Relaxed structures from a DFT study of these cases:
- a Si dangling bond (backed by three C) with As in place of the Si near the interface of nitrided SiO2 on the polar faces of 4H-SiC
- a Si dangling bond (backed by three C) near the interface of nitrided SiO2 on the polar faces of 4H-SiC

They can include metastable forms and reference structures, such as a clean host or a free molecule. Learned potentials proposed many of the starting structures, and made any amorphous part.

A periodic cell (AsC83H2N13O62Si121, charge +1, net moment 1 μB), relaxed in r2SCAN:
282
Lattice="11.0972 0 0 -0.4268 11.089 0 -0.4669 -0.38 26.8402" pbc="T T T"
C 7.986 0.701 0.545
C 2.027 2.058 0.714
C 3.287 7.288 0.692
C 0.21 7.948 0.684
C 10.13 2.939 0.796
C 6.342 6.514 0.753
N 5.006 1.377 0.925
C 1.216 5.057 0.864
N 8.376 8.786 0.887
N 5.407 9.566 0.866
N 2.451 10.25 0.942
N 10.544 10.971 0.898
N 7.096 3.607 0.972
N 4.194 4.284 0.973
N 9.252 5.824 1.007
Si 7.105 10.008 1.249
Si 9.73 1.135 1.304
Si 6.682 1.902 1.348
Si 5.029 7.852 1.274
Si 1.995 8.55 1.328
Si 10.048 9.289 1.291
Si 1.578 0.324 1.357
Si 3.758 2.588 1.358
Si 0.765 3.331 1.422
Si 8.778 4.135 1.427
Si 5.843 4.776 1.432
Si 2.946 5.514 1.423
Si 8.05 7.076 1.399
Si 4.14 10.758 1.357
Si -0.157 6.249 1.462
C 9.685 1.133 3.213
C 6.711 1.856 3.243
C 4.995 7.772 3.197
C 1.994 8.497 3.229
C 10.127 9.239 3.21
C 7.131 10.028 3.185
C 4.144 10.733 3.249
C 1.579 0.378 3.25
C 3.714 2.591 3.259
C 0.747 3.333 3.292
C 8.833 4.088 3.298
C 5.857 4.827 3.302
C 2.884 5.563 3.294
C -0.118 6.287 3.317
C 7.982 7.057 3.278
Si 8.839 10.487 3.84
Si 6.278 0.14 3.872
Si 3.289 0.869 3.886
Si 0.302 1.604 3.88
Si 8.409 2.353 3.884
Si 5.428 3.089 3.894
Si 2.455 3.828 3.908
Si 10.549 4.56 3.917
Si 7.559 5.328 3.916
Si 4.585 6.062 3.899
Si 1.593 6.786 3.902
Si 9.692 7.538 3.899
Si 6.701 8.297 3.853
Si 3.712 9.005 3.857
Si 0.724 9.738 3.868
C 6.278 0.138 5.78
C 3.292 0.873 5.786
C 0.302 1.607 5.778
C 8.414 2.351 5.783
C 5.434 3.093 5.788
C 2.45 3.834 5.797
C 10.551 4.569 5.802
C 7.56 5.324 5.802
C 4.582 6.063 5.792
C 1.59 6.79 5.798
C 9.691 7.537 5.792
C 6.697 8.282 5.769
C 3.713 9.004 5.772
C 0.73 9.736 5.772
C 8.839 10.48 5.753
Si 1.584 0.371 6.391
Si 9.692 1.11 6.386
Si 6.709 1.86 6.408
Si 3.729 2.6 6.404
Si 0.738 3.335 6.402
Si 8.836 4.084 6.399
Si 5.854 4.823 6.412
Si 2.878 5.563 6.408
Si -0.125 6.303 6.402
Si 7.981 7.05 6.407
Si 4.996 7.784 6.406
Si 2.01 8.513 6.413
Si 10.12 9.258 6.401
Si 7.131 9.999 6.394
Si 4.143 10.73 6.403
C 1.587 0.367 8.279
C 9.693 1.106 8.274
C 6.709 1.864 8.307
C 3.735 2.604 8.29
C 0.739 3.338 8.29
C 8.83 4.089 8.28
C 5.85 4.821 8.309
C 2.881 5.563 8.295
C -0.13 6.31 8.288
C 7.984 7.046 8.311
C 4.995 7.779 8.309
C 2.009 8.513 8.321
C 10.123 9.262 8.304
C 7.13 9.996 8.3
C 4.142 10.729 8.309
Si -0.113 -0.103 8.928
Si 7.99 0.632 8.923
Si 4.999 1.369 8.934
Si 2.037 2.081 8.884
Si 10.098 2.84 8.863
Si 7.134 3.594 8.93
Si 4.146 4.327 8.942
Si 1.166 5.096 8.887
Si 9.272 5.805 8.921
Si 6.274 6.545 8.929
Si 3.29 7.28 8.946
Si 0.295 8.023 8.945
Si 8.418 8.774 8.924
Si 5.421 9.499 8.931
Si 2.432 10.238 8.948
C 10.09 2.839 10.719
C -0.105 -0.094 10.841
C 7.993 0.639 10.836
C 4.995 1.368 10.836
C 2.047 2.071 10.752
C 7.141 3.6 10.833
C 1.168 5.11 10.755
C 9.277 5.801 10.839
C 6.277 6.545 10.841
C 8.419 8.781 10.833
C 5.417 9.488 10.848
C 4.149 4.33 10.859
C 3.281 7.273 10.87
C 0.282 8.02 10.862
C 2.427 10.232 10.867
Si 0.736 3.337 11.156
Si 9.718 1.148 11.436
Si 6.7 1.877 11.442
Si 8.868 4.062 11.44
Si 7.992 7.049 11.399
Si 7.125 10.001 11.418
Si 1.593 0.399 11.502
Si 3.706 2.602 11.464
Si 5.865 4.818 11.478
Si 2.847 5.539 11.491
Si -0.113 6.28 11.489
Si 4.992 7.757 11.459
Si 1.985 8.502 11.488
Si 10.127 9.286 11.474
Si 4.138 10.733 11.462
C 0.737 3.334 12.883
C 9.733 1.179 13.34
C 6.689 1.89 13.315
C 8.032 7.034 13.288
C 7.123 10.05 13.335
C 3.692 2.614 13.378
C 8.908 4.049 13.367
C 5.906 4.833 13.4
C 2.825 5.505 13.433
C 4.937 7.715 13.425
C 1.966 8.488 13.376
C 10.116 9.316 13.39
C 4.139 10.717 13.359
C 1.595 0.42 13.5
C -0.122 6.255 13.451
Si 0.367 1.845 13.91
Si 8.411 2.358 13.938
Si 2.215 3.736 13.901
Si -0.367 4.385 13.918
Si 7.662 5.303 13.939
Si 3.659 9.009 13.946
Si 6.24 0.188 13.962
Si 3.332 0.896 14.019
Si 5.422 3.127 14.005
Si 9.709 7.589 13.973
As 6.715 8.267 14.015
Si 8.838 10.574 13.96
Si 4.541 5.932 14.076
Si 1.572 6.735 14.098
Si 0.722 9.751 14.083
C 0.741 3.303 15.209
O 7.933 5.477 15.546
O 3.64 0.969 15.642
O 8.392 2.19 15.577
O 3.483 8.949 15.566
O 8.547 10.736 15.586
N 6.3 0.41 15.701
O 4.552 5.678 15.712
N 9.474 7.797 15.675
N 5.38 3.105 15.764
N 0.731 9.429 15.826
N 1.633 6.799 15.872
Si 7.923 0.758 16.214
Si 5.054 1.468 16.315
H 0.729 3.276 16.298
Si 2.129 8.441 16.316
Si 8.977 6.332 16.449
O 10.352 5.457 16.688
Si -0.631 8.79 16.714
Si 5.014 4.493 16.757
Si 0.608 6.258 17.19
O 6.129 5.175 17.723
O 0.02 7.688 17.722
O 7.911 0.863 17.788
O 3.914 3.928 17.843
O 8.214 6.785 17.765
O 2.591 8.421 17.837
O 9.752 9.703 17.835
O 4.905 1.518 17.926
Si 6.87 6.353 18.548
O 1.153 5.656 18.61
O 5.946 7.676 18.7
O 0.275 0.656 18.836
Si 3.992 2.589 18.775
O 2.51 1.989 18.973
Si 10.006 10.476 19.235
Si 7.613 0.383 19.299
O 6.018 10.34 19.332
Si 2.462 8.856 19.378
O 2.068 10.423 19.374
Si 1.716 0.742 19.582
O 8.995 -0.248 19.802
Si 5.529 8.837 19.76
O 7.435 5.809 19.948
Si 0.679 6.37 20.038
O 3.94 8.775 20.012
O 7.407 1.737 20.147
O 10.138 6.211 20.116
O 1.421 7.833 20.096
O 4.627 2.811 20.23
O -0.378 9.807 20.564
Si 8.806 5.518 20.766
O 8.926 3.89 20.872
O 1.413 0.861 21.181
O 6.228 8.442 21.153
Si 7.917 2.709 21.355
O 1.193 5.644 21.394
Si 5.127 2.616 21.755
Si 0.207 10.668 21.839
O 6.547 3.385 21.916
O 5.436 1.071 22.156
O 8.576 6.142 22.226
O 7.586 10.426 22.163
O 8.652 1.832 22.505
Si 6.601 9.203 22.515
O 10.52 0.034 22.779
O 3.98 3.118 22.757
O 1.262 9.897 22.797
Si 8.966 0.322 23.007
Si 1.294 5.778 23
O 5.301 9.805 23.255
O 2.351 6.918 23.44
Si 5.274 0.235 23.535
Si 7.728 6.61 23.5
O 7.337 8.164 23.463
O 1.828 4.37 23.556
O 6.396 5.703 23.664
O -0.099 6.129 23.729
O 3.712 0.226 23.867
Si 3.183 3.66 24.044
Si 2.034 10.353 24.158
O 8.617 0.005 24.574
O 4.591 7.316 24.7
O 6.134 0.866 24.778
O 4.199 4.678 24.785
Si 5.297 5.859 24.828
O 8.634 6.53 24.816
Si 2.993 7.521 24.787
O 2.573 9.055 24.932
O 1.501 0.125 25.125
O 2.649 2.529 25.072
Si 10.127 6.049 25.092
O -0.056 2.153 25.204
O 8.267 2.366 25.347
Si 7.596 0.865 25.51
O 9.985 4.466 25.459
Si 1.421 1.648 25.676
Si 9.733 2.909 25.814
O 2.525 6.698 26.117
O -0.286 7.143 26.117
O 6.135 5.858 26.206
H 0.794 4.684 26.613

A periodic cell (AsC83H2N13O62Si121, charge +1, net moment 1 μB), relaxed in HSE06:
282
Lattice="11.0972 0 0 -0.4268 11.089 0 -0.4669 -0.38 26.8402" pbc="T T T"
C 7.991 0.699 0.563
C 2.033 2.06 0.732
C 3.29 7.29 0.705
C 0.206 7.943 0.695
C 10.132 2.938 0.821
C 6.339 6.516 0.766
C 1.217 5.058 0.887
N 8.376 8.786 0.913
N 5.408 9.566 0.895
N 10.546 10.969 0.923
N 5.009 1.376 0.952
N 7.098 3.607 0.998
N 4.196 4.283 1
N 9.25 5.822 1.034
N 2.453 10.248 0.967
Si 9.732 1.133 1.326
Si 5.028 7.853 1.301
Si 1.993 8.549 1.346
Si 10.048 9.286 1.312
Si 7.106 10.007 1.273
Si 1.58 0.323 1.376
Si 6.685 1.901 1.369
Si 3.762 2.588 1.382
Si 0.768 3.33 1.442
Si 2.948 5.516 1.442
Si 8.048 7.076 1.42
Si 4.142 10.757 1.383
Si 8.778 4.135 1.451
Si 5.845 4.777 1.454
Si -0.159 6.248 1.484
C 9.686 1.132 3.231
C 4.995 7.773 3.217
C 1.994 8.496 3.245
C 10.128 9.238 3.226
C 7.131 10.029 3.203
C 1.58 0.378 3.267
C 6.713 1.855 3.261
C 3.715 2.591 3.278
C 0.749 3.333 3.31
C 8.834 4.087 3.319
C 5.858 4.828 3.321
C 2.885 5.564 3.312
C -0.118 6.287 3.336
C 7.98 7.056 3.296
C 4.144 10.732 3.27
Si 6.279 0.14 3.889
Si 3.289 0.869 3.902
Si 0.302 1.604 3.894
Si 8.41 2.351 3.9
Si 5.429 3.089 3.908
Si 2.456 3.829 3.923
Si 10.55 4.56 3.932
Si 7.559 5.328 3.931
Si 4.585 6.063 3.915
Si 1.593 6.786 3.917
Si 9.691 7.538 3.914
Si 6.7 8.298 3.869
Si 3.711 9.005 3.873
Si 0.724 9.738 3.882
Si 8.84 10.486 3.854
C 6.278 0.138 5.792
C 3.292 0.873 5.798
C 0.302 1.607 5.788
C 8.414 2.35 5.795
C 5.434 3.093 5.799
C 2.45 3.834 5.808
C 10.551 4.568 5.813
C 7.559 5.324 5.814
C 4.582 6.063 5.804
C 1.59 6.79 5.809
C 9.69 7.537 5.803
C 6.696 8.283 5.781
C 3.712 9.003 5.783
C 0.729 9.736 5.782
C 8.838 10.479 5.764
Si 1.583 0.37 6.398
Si 9.692 1.109 6.393
Si 6.709 1.86 6.416
Si 3.73 2.6 6.412
Si 0.738 3.334 6.41
Si 8.835 4.083 6.406
Si 5.854 4.823 6.42
Si 2.878 5.563 6.415
Si -0.126 6.304 6.409
Si 7.981 7.05 6.416
Si 4.996 7.784 6.415
Si 2.009 8.513 6.422
Si 10.12 9.258 6.409
Si 7.131 9.999 6.403
Si 4.142 10.729 6.411
C 1.587 0.365 8.283
C 9.692 1.105 8.277
C 6.708 1.863 8.312
C 3.735 2.604 8.295
C 0.739 3.338 8.296
C 8.829 4.089 8.284
C 5.849 4.821 8.315
C 2.88 5.563 8.299
C -0.131 6.31 8.291
C 7.983 7.045 8.317
C 4.994 7.778 8.315
C 2.007 8.512 8.326
C 10.122 9.262 8.309
C 7.129 9.996 8.306
C 4.141 10.728 8.315
Si -0.113 -0.103 8.93
Si 7.989 0.633 8.925
Si 4.998 1.368 8.935
Si 2.037 2.079 8.884
Si 10.096 2.839 8.862
Si 7.133 3.594 8.932
Si 4.145 4.327 8.944
Si 1.166 5.097 8.886
Si 9.272 5.804 8.923
Si 6.273 6.545 8.932
Si 3.288 7.28 8.948
Si 0.294 8.022 8.946
Si 8.417 8.774 8.926
Si 5.42 9.498 8.933
Si 2.431 10.237 8.95
C 2.047 2.069 10.748
C 10.087 2.838 10.714
C -0.106 -0.094 10.839
C 7.992 0.639 10.833
C 4.994 1.368 10.834
C 7.14 3.6 10.831
C 1.168 5.111 10.751
C 9.277 5.8 10.836
C 6.276 6.545 10.839
C 8.418 8.782 10.83
C 5.414 9.487 10.846
C 4.148 4.33 10.858
C 3.279 7.271 10.868
C 0.28 8.019 10.86
C 2.425 10.231 10.866
Si 0.735 3.337 11.139
Si 9.716 1.148 11.429
Si 6.699 1.877 11.434
Si 8.868 4.062 11.433
Si 7.993 7.048 11.391
Si 7.122 10.002 11.41
Si 1.592 0.399 11.498
Si 3.705 2.602 11.458
Si 5.864 4.818 11.474
Si 2.845 5.539 11.487
Si -0.115 6.279 11.485
Si 4.989 7.755 11.453
Si 1.983 8.5 11.481
Si 10.125 9.286 11.468
Si 4.136 10.733 11.455
C 0.735 3.334 12.865
C 9.732 1.179 13.33
C 6.687 1.89 13.306
C 8.031 7.036 13.279
C 7.119 10.048 13.326
C 4.136 10.716 13.35
C 3.689 2.617 13.369
C 8.909 4.048 13.356
C 5.907 4.832 13.393
C 2.823 5.504 13.426
C -0.125 6.253 13.442
C 4.938 7.713 13.419
C 1.964 8.485 13.367
C 10.114 9.316 13.381
C 1.592 0.42 13.489
Si 0.365 1.847 13.891
Si 8.41 2.357 13.926
Si 2.21 3.735 13.884
Si -0.368 4.383 13.901
Si 7.664 5.302 13.928
Si 3.655 9.007 13.936
Si 8.834 10.574 13.949
Si 6.236 0.19 13.951
Si 3.33 0.898 14.006
Si 5.419 3.126 13.996
Si 9.71 7.589 13.964
As 6.713 8.267 13.97
Si 4.54 5.928 14.069
Si 1.568 6.734 14.089
Si 0.72 9.75 14.069
C 0.738 3.301 15.182
O 7.943 5.48 15.53
O 3.64 0.972 15.624
O 8.389 2.189 15.561
O 3.477 8.943 15.553
O 8.536 10.737 15.571
N 6.296 0.415 15.685
O 4.548 5.668 15.701
N 9.475 7.798 15.664
N 5.375 3.105 15.753
N 0.729 9.425 15.805
N 1.629 6.798 15.861
Si 7.917 0.76 16.197
Si 5.05 1.471 16.299
H 0.724 3.27 16.269
Si 2.12 8.439 16.297
Si 8.983 6.333 16.435
O 10.355 5.458 16.674
Si -0.627 8.789 16.698
Si 5.016 4.491 16.75
Si 0.605 6.259 17.18
O 6.13 5.181 17.708
O 8.214 6.781 17.747
O 0.017 7.686 17.705
O 7.903 0.865 17.769
O 3.928 3.926 17.845
O 2.574 8.437 17.817
O 9.781 9.711 17.823
O 4.899 1.517 17.908
Si 6.876 6.351 18.538
O 1.145 5.66 18.603
O 5.957 7.673 18.7
O 0.272 0.667 18.834
Si 3.992 2.582 18.767
O 2.509 1.986 18.955
Si 10.012 10.482 19.226
Si 7.613 0.374 19.276
O 6.017 10.335 19.307
Si 2.455 8.86 19.36
O 2.059 10.424 19.371
Si 1.714 0.746 19.574
Si 5.526 8.839 19.745
O 8.99 -0.267 19.771
O 7.446 5.806 19.933
Si 0.676 6.372 20.033
O 3.936 8.774 19.979
O 7.411 1.72 20.135
O 10.14 6.201 20.119
O 1.416 7.837 20.075
O 4.614 2.78 20.23
O -0.378 9.832 20.566
O 8.922 3.875 20.849
Si 8.807 5.501 20.758
O 6.208 8.465 21.148
O 1.418 0.877 21.171
Si 7.913 2.698 21.338
O 1.191 5.668 21.398
Si 5.126 2.607 21.752
Si 0.209 10.694 21.838
O 6.543 3.381 21.886
O 5.445 1.073 22.178
O 8.571 6.103 22.226
O 7.616 10.412 22.16
O 8.635 1.831 22.499
Si 6.616 9.205 22.509
O 10.525 0.067 22.776
O 3.991 3.118 22.761
O 1.261 9.93 22.803
Si 8.968 0.329 23.007
Si 1.295 5.777 23.005
O 5.337 9.815 23.273
O 7.349 8.145 23.431
O 1.841 4.365 23.531
Si 7.735 6.595 23.497
O 2.34 6.915 23.461
Si 5.291 0.236 23.555
O 6.402 5.699 23.689
O -0.091 6.109 23.754
O 3.731 0.213 23.885
Si 3.188 3.662 24.04
Si 2.036 10.362 24.166
O 8.616 0.012 24.571
O 4.584 7.316 24.691
O 6.143 0.868 24.8
O 4.197 4.683 24.783
Si 5.293 5.864 24.839
O 8.644 6.534 24.81
Si 2.99 7.524 24.799
O 2.556 9.054 24.931
O 1.516 0.14 25.137
O 2.649 2.543 25.077
Si 10.128 6.047 25.111
O -0.046 2.168 25.234
O 8.28 2.36 25.37
Si 7.606 0.863 25.525
O 9.979 4.471 25.493
Si 1.431 1.659 25.692
Si 9.739 2.911 25.843
O 2.544 6.717 26.143
O -0.295 7.137 26.145
O 6.106 5.873 26.228
H 0.788 4.683 26.638

A periodic cell (AsC83H2N13O62Si121), relaxed in HSE06:
282
Lattice="11.0972 0 0 -0.4268 11.089 0 -0.4669 -0.38 26.8402" pbc="T T T"
C 7.991 0.7 0.561
C 2.033 2.06 0.731
C 3.289 7.291 0.706
C 0.205 7.943 0.695
C 10.131 2.938 0.82
C 6.337 6.517 0.766
N 5.008 1.376 0.95
C 1.215 5.058 0.885
N 8.375 8.785 0.912
N 5.407 9.565 0.893
N 10.546 10.969 0.92
N 7.097 3.607 0.995
N 4.195 4.283 0.997
N 9.248 5.822 1.031
N 2.452 10.248 0.964
Si 9.732 1.132 1.328
Si 5.027 7.853 1.306
Si 1.992 8.549 1.349
Si 10.047 9.286 1.315
Si 7.105 10.006 1.277
Si 1.579 0.323 1.379
Si 6.684 1.901 1.371
Si 3.762 2.588 1.385
Si 0.767 3.331 1.444
Si 2.947 5.516 1.444
Si 8.047 7.075 1.423
Si 4.141 10.757 1.386
Si 8.776 4.135 1.454
Si 5.844 4.777 1.456
Si -0.16 6.248 1.486
C 9.684 1.132 3.229
C 4.993 7.772 3.216
C 1.992 8.496 3.244
C 10.127 9.237 3.225
C 7.13 10.029 3.202
C 1.579 0.378 3.265
C 6.712 1.855 3.259
C 3.714 2.59 3.277
C 0.747 3.332 3.309
C 8.832 4.087 3.317
C 5.857 4.828 3.319
C 2.883 5.564 3.31
C -0.119 6.287 3.334
C 7.978 7.056 3.295
C 4.143 10.732 3.269
Si 6.277 0.139 3.893
Si 3.288 0.868 3.906
Si 0.301 1.603 3.898
Si 8.408 2.351 3.903
Si 5.428 3.088 3.912
Si 2.455 3.829 3.926
Si 10.549 4.559 3.935
Si 7.557 5.328 3.935
Si 4.584 6.062 3.919
Si 1.591 6.786 3.921
Si 9.689 7.537 3.918
Si 6.699 8.298 3.874
Si 3.709 9.005 3.878
Si 0.723 9.737 3.886
Si 8.839 10.485 3.859
C 6.276 0.137 5.791
C 3.291 0.872 5.797
C 0.301 1.606 5.787
C 8.413 2.349 5.793
C 5.433 3.093 5.798
C 2.449 3.833 5.807
C 10.55 4.567 5.812
C 7.558 5.324 5.813
C 4.581 6.062 5.803
C 1.588 6.79 5.808
C 9.688 7.536 5.802
C 6.695 8.282 5.78
C 3.711 9.003 5.783
C 0.727 9.735 5.781
C 8.836 10.478 5.763
Si 1.582 0.369 6.403
Si 9.69 1.108 6.399
Si 6.707 1.859 6.422
Si 3.729 2.599 6.417
Si 0.737 3.334 6.414
Si 8.834 4.083 6.412
Si 5.852 4.823 6.427
Si 2.877 5.562 6.421
Si -0.128 6.303 6.415
Si 7.979 7.05 6.424
Si 4.995 7.784 6.424
Si 2.008 8.512 6.428
Si 10.118 9.257 6.416
Si 7.129 9.998 6.412
Si 4.142 10.728 6.419
C 1.585 0.364 8.282
C 9.69 1.103 8.276
C 6.707 1.862 8.31
C 3.734 2.603 8.293
C 0.737 3.336 8.294
C 8.827 4.089 8.282
C 5.848 4.822 8.314
C 2.879 5.562 8.297
C -0.133 6.309 8.29
C 7.981 7.045 8.315
C 4.993 7.777 8.313
C 2.006 8.511 8.324
C 10.119 9.26 8.309
C 7.127 9.994 8.304
C 4.14 10.726 8.314
Si -0.116 -0.105 8.935
Si 7.987 0.629 8.935
Si 4.998 1.366 8.94
Si 2.036 2.078 8.887
Si 10.093 2.837 8.865
Si 7.131 3.593 8.937
Si 4.145 4.327 8.95
Si 1.164 5.096 8.889
Si 9.268 5.805 8.934
Si 6.272 6.547 8.946
Si 8.412 8.773 8.941
Si 5.42 9.494 8.948
Si 3.288 7.279 8.959
Si 0.292 8.022 8.952
Si 2.43 10.235 8.956
C 2.047 2.067 10.746
C 10.085 2.836 10.712
C 1.166 5.109 10.748
C -0.108 -0.096 10.839
C 7.988 0.633 10.83
C 4.992 1.367 10.833
C 7.138 3.599 10.829
C 9.271 5.803 10.833
C 6.275 6.546 10.841
C 8.414 8.781 10.832
C 5.413 9.484 10.848
C 4.147 4.329 10.857
C 3.281 7.271 10.862
C 0.278 8.018 10.859
C 2.423 10.229 10.865
Si 0.733 3.335 11.139
Si 9.709 1.144 11.432
Si 6.701 1.874 11.437
Si 8.866 4.065 11.434
Si 7.986 7.054 11.435
Si 1.59 0.396 11.501
Si 3.705 2.601 11.46
Si 5.866 4.824 11.478
Si 2.845 5.542 11.487
Si -0.121 6.276 11.485
Si 4.991 7.753 11.497
Si 1.984 8.495 11.483
Si 10.117 9.282 11.473
Si 7.117 9.995 11.454
Si 4.14 10.726 11.46
C 0.735 3.329 12.862
C 9.73 1.175 13.329
C 6.684 1.891 13.305
C 8.014 7.049 13.29
C 7.113 10.031 13.329
C 4.136 10.713 13.35
C 3.688 2.614 13.368
C 8.907 4.048 13.351
C 5.907 4.835 13.393
C 2.821 5.5 13.423
C -0.125 6.25 13.437
C 4.947 7.715 13.405
C 1.962 8.485 13.368
C 10.11 9.315 13.382
C 1.591 0.418 13.488
Si 6.253 0.172 13.94
Si 0.36 1.842 13.886
Si 8.408 2.358 13.919
Si 2.21 3.735 13.878
Si -0.371 4.381 13.891
Si 7.67 5.326 13.92
Si 3.673 8.986 13.925
Si 8.807 10.563 13.94
Si 3.334 0.891 14.001
Si 5.421 3.131 13.987
Si 9.687 7.58 13.951
Si 4.544 5.955 14.053
Si 1.566 6.732 14.079
Si 0.715 9.745 14.063
As 6.705 8.264 14.232
C 0.735 3.3 15.176
O 7.961 5.454 15.532
O 3.479 8.947 15.547
O 3.641 0.974 15.623
O 8.39 2.191 15.557
O 8.551 10.742 15.575
N 6.299 0.418 15.682
N 5.374 3.107 15.748
O 4.544 5.671 15.692
N 9.507 7.779 15.662
N 0.733 9.43 15.807
N 1.63 6.799 15.858
Si 7.921 0.758 16.183
Si 5.056 1.471 16.286
H 0.719 3.272 16.263
Si 2.125 8.442 16.283
Si 8.991 6.324 16.425
Si 5.014 4.497 16.732
O 10.362 5.449 16.693
Si -0.62 8.78 16.691
Si 0.61 6.263 17.174
O 6.126 5.181 17.704
O 8.227 6.772 17.745
O 0.028 7.688 17.715
O 7.912 0.871 17.762
O 3.929 3.932 17.84
O 2.578 8.439 17.81
O 9.783 9.701 17.823
O 4.903 1.519 17.901
Si 6.881 6.351 18.518
O 1.154 5.663 18.603
O 5.965 7.674 18.696
O 0.278 0.664 18.828
Si 3.998 2.585 18.751
O 2.514 1.989 18.953
Si 10.015 10.479 19.215
Si 7.62 0.379 19.261
Si 2.462 8.861 19.348
O 6.027 10.338 19.307
O 2.066 10.426 19.376
Si 1.719 0.747 19.566
Si 5.533 8.84 19.733
O 8.998 -0.255 19.77
O 7.445 5.808 19.924
Si 0.681 6.381 20.022
O 3.943 8.778 19.972
O 7.413 1.721 20.131
O 10.143 6.207 20.12
O 1.426 7.842 20.079
O 4.614 2.781 20.222
O -0.378 9.832 20.562
Si 8.806 5.507 20.745
O 8.923 3.879 20.846
O 6.209 8.467 21.142
O 1.418 0.881 21.164
Si 7.914 2.7 21.328
O 1.19 5.674 21.394
Si 5.127 2.608 21.741
Si 0.209 10.697 21.828
O 6.544 3.381 21.881
O 5.445 1.074 22.173
O 8.569 6.104 22.218
O 7.619 10.414 22.159
O 8.636 1.834 22.494
Si 6.616 9.206 22.501
O 10.528 0.071 22.772
O 3.994 3.117 22.756
O 1.26 9.935 22.798
Si 8.97 0.333 23.002
Si 1.293 5.78 22.998
O 5.34 9.817 23.269
O 7.348 8.147 23.427
Si 5.293 0.238 23.55
O 1.843 4.368 23.523
Si 7.735 6.596 23.489
O 2.337 6.918 23.46
O 6.402 5.701 23.687
O -0.091 6.108 23.753
O 3.734 0.215 23.882
Si 3.189 3.664 24.033
Si 2.037 10.366 24.16
O 8.619 0.017 24.567
O 4.583 7.319 24.683
O 6.145 0.869 24.795
O 4.196 4.686 24.777
Si 5.292 5.867 24.837
O 8.645 6.535 24.803
Si 2.989 7.527 24.797
O 2.556 9.058 24.925
O 1.517 0.145 25.131
O 2.647 2.547 25.071
Si 10.128 6.048 25.11
O -0.046 2.171 25.233
O 8.281 2.362 25.368
Si 7.608 0.864 25.524
O 9.977 4.471 25.49
Si 1.432 1.662 25.693
Si 9.739 2.912 25.844
O 2.546 6.721 26.141
O -0.297 7.138 26.143
O 6.102 5.878 26.226
H 0.786 4.683 26.636
